Simulation summary

4H-SiC (P63mc, no. 186), C monovacancy complexed with an interstitial H atom, 4H polytype, charge +1, on the C site with 4 Si at 1.89 Å, atom: C with 4 Si at 1.88 to 1.91 Å, 3.0 Å from the defect by r2SCAN -> net Bader charge on C in the ground state -2.68 e, change in C Bader charge relative to the perfect crystal 0.05 e
Br2 adsorbate on a clean TiSi2(001) substrate (C54 phase), coverage 0.64 per nm², reacted: split into 2 × Br (on Ti), 1 Br-Br bond opened by rev-vdW-DF2 (remark: the thin slab distorts; the surface is metastable, as it has a lower form) -> d_min(Br_ads-Ti_surf) 2.42 Å
(0001)-oriented wurtzite Al0.67Sc0.33N between short-circuited titanium-terminated TiN(111) electrodes, monodomain ordered-alloy ferroelectric (zigzag minority-cation chains) 6 cation layers thick, B1 TiN constrained to its in-plane lattice, abrupt interfaces by PBEsol on r²SCAN+rVV10 geometries (remark: the same calculation in r2SCAN+rVV10 missed its lab check; the electrode is strained by up to 5.6%; the film is so thin that its interfaces distort its middle; a band edge may be pinned at the Fermi level; includes any change in the interface's bonding) -> ferroelectric modulation of the electron barrier height (polarisation away from minus towards the electrode) -1.27 eV
ruthenium interstitial in amorphous Al3O3N, average of the lowest-energy sites of the cells by DD-PBE0 on r²SCAN geometries (remark: not checked against measurements; a learned potential made the glass) -> (4+/3+) transition level above the valence band 1.23 eV, (3+/2+) triple donor level above the valence band 2.17 eV, (2+/+) double donor level above the valence band 3.07 eV, (+/0) donor level above the valence band 3.94 eV, (0/-) acceptor level above the valence band 4.55 eV
bare W(110), reaction Ru(EtCp)(NC4H4) → Ru(EtCp)* + NC4H4* (Ru(EtCp)(NC4H4) = (ethylcyclopentadienyl)(pyrrolyl)ruthenium), 1.13 nm² cell, gas at 10 Pa by transition-state theory on rev-vdW-DF2//r²SCAN+rVV10 (remark: this method missed its lab check on sticking probabilities; a higher saddle may lie on the way; crowded by its periodic images; the adsorbed molecule has a nearly broken bond; the product can fall back, so it assumes a further step that takes 1 s) -> log10 of the net turnover frequency in s⁻¹ at 150 °C, neglecting competing reactions -4.4, log10 of the net turnover frequency in s⁻¹ at 250 °C, neglecting competing reactions -3.5, log10 of the net turnover frequency in s⁻¹ at 350 °C, neglecting competing reactions -3.0, log10 of the net turnover frequency in s⁻¹ at 450 °C, neglecting competing reactions -2.6
a regular Si-O bond near the interface of SiO2 on Si(001), 0.7 Å into the amorphous SiO2 from interface 1, total charge 0, reaction: among the atoms of Si-O + H2, a step that breaks H-H and forms Si-H and O-H by r2SCAN (remark: one path at one site in one model; not checked against measurements) -> total-energy change from initial to final state 1.71 eV
L12 Mg3In, at the r2SCAN equilibrium geometry by PBEsol -> average carrier speed at the Fermi level 11.7 ×10⁵ m/s
a-InGaZnO4 obtained at a quenching rate of 270 K ps⁻¹, O atom (bonded to 2 In and 1 Zn; 3.01 Å from the defect) at an O vacancy (charge 0; the missing O was bonded to 2 In and 1 Zn; nearest metals Zn at 1.7 Å, In at 1.8 Å, In at 2.3 Å, Ga at 3.2 Å and Ga at 3.2 Å) by HSE06 on r²SCAN geometries (remark: such values missed their lab check; a learned potential made the glass) -> NQCC C_Q for ¹⁷O 6.35 MHz